First-principles data

| Formula | Space group | System | Functional | Result |
|---|---|---|---|---|
| beta-Ta$_2$N | - | - | LAK | density of states N(E) averaged over approximately E$_F$ ± 0.4 eV 0.333 states/eV per atom |
| Sc$_4$ZnSeS$_2$ | P2/m, #10 | - | r2SCAN | density of states N(E) averaged over approximately E$_F$ ± 0.4 eV 0.461 states/eV per atom |
| Li7TaO6 | R3 | Sn substituting for Li (site 1 of 3), 1 in 14 | PET-OMat-S (machine-learned potential) | substitutional energy 5.1 eV |
| CaBiBS4 | C2/m | sheet, 1 layer | LDA | calculated minimum direct energy gap 2.483 eV |